Crystal; Space group; Case; Method; Vacuum work function [eV]
(100)-oriented lanthanum sesquicarbide surface; I4̄3d, no. 220; terminated by La₂C over La₂C; r²SCAN; 2.48
(101̄0)-oriented ZrV₆P₄ surface; P6̄m2, no. 187; terminated by 2 P over V; r²SCAN; 4.92